{"compound": "Al4IrY", "space_group": "Cmcm, No. 63", "method": "DFT-r2SCAN", "principal EFG component V_zz at the Y site [×10²¹ V/m²]": 6.37, "EFG asymmetry (Y)": 0.19}
{"compound": "CoFr4O4", "space_group": "C2/m, No. 12", "method": "r2SCAN+U+rVV10", "principal EFG component V_zz at the Co site [×10²¹ V/m²]": 0.91, "EFG asymmetry (Co)": 0.31, "Co quadrupolar coupling constant C_Q (absolute value) [MHz]": 9.29, "frequency of the uppermost Co NQR line [MHz]": 1.97, "principal EFG component V_zz at the O site [×10²¹ V/m²]": -8.42, "EFG asymmetry (O)": 0.71}
{"compound": "Ba2CaCu3O6", "space_group": "P4/mmm", "method": "r2SCAN+U", "principal EFG component V_zz at the Ba site [×10²¹ V/m²]": 5.74, "EFG asymmetry (Ba)": 0.00, "Ba quadrupolar coupling constant C_Q (absolute value) [MHz]": 32.7, "frequency of the uppermost Ba NQR line [MHz]": 16.4, "principal EFG component V_zz at the Ca site [×10²¹ V/m²]": -1.50, "EFG asymmetry (Ca)": 0.00}
{"compound": "AcBa3Mn2O8", "space_group": "Amm2, No. 38", "method": "r2SCAN+U", "principal EFG component V_zz at the Ac site [×10²¹ V/m²]": -10.9, "EFG asymmetry (Ac)": 0.19}